r2SCAN predicts that TaRu3O8 (#12) (at 5 GPa) has an average DOS within approximately ±0.4 eV of the Fermi level of 0.634 states/eV per atom.

PBEsol predicts that Hf7P3 (#186) has an average DOS within approximately ±0.4 eV of the Fermi level of 0.804 states/eV per atom.